crystal & system & theory & remark & IR intensity per cell with the field normal to the surface [km/mol] \\
\hline
a-SiO$_2$ terminated by OH at an areal density of 4.1 nm⁻² & band of the rock of CH3 bonded to C (mixed with the C-C stretch of CH3 bonded to C; the higher in wavenumber of 2 such; 2 modes per cell) at the reacting site after the step O-H* + O-Hf(NEtMe)3* → (O)2Hf(NEtMe)2* + HNEtMe (earlier: Hf(NEtMe)4 binds at O-H and loses NEtMe as HNEtMe), computational cell 1.5 nm² in area & DFT (PBEsol) & not checked against measurements; one small patch, and a learned potential made the glass; the product may have lower forms & 3.7 \\
H-covered In0.5Ga0.5P(001)-2×2 & band of the antisymmetric P-H stretch of PH2 bonded to P (one mode per cell) at the reacting site after the step PH3(g) + H* → PH2* + H2(g) (at a surface P atom; with one H on each dimer), 1.3 nm² cell & r²SCAN+rVV10 & not checked against measurements; the product may have lower forms & 0.3 \\
Si(110), with one H on each top Si atom & band of the bend of SiH bonded to three Si (2 modes per cell) at the reacting site before the step Si-H* + HfCl4 → Si-HfCl3* + HCl, 1.3 nm² cell & DFT (PBEsol) & not checked against measurements & 0.9 \\
clean Si0.75Ge0.25(001)-2×1 & band of the umbrella of GeH3 bonded to Si (one mode per cell) at the reacting site after the step GeH4(g) → GeH3* + H* (at the two atoms of one dimer (bare Si and bare Si)), computational cell 2.4 nm² in area & r²SCAN+rVV10 & not checked against measurements; this method's intensities are noisy on Si and Ge, and weak ones by twofold or more; the product may have lower forms & 86 \\